Simulation summary

crystal & symmetry & system & theory & calculated VBM–CBM gap [eV] \\
\hline
CaPZr(001) surface & P4/nmm & slab thickness = 7.7 Å & hybrid DFT (HSE06) & 0.0 \\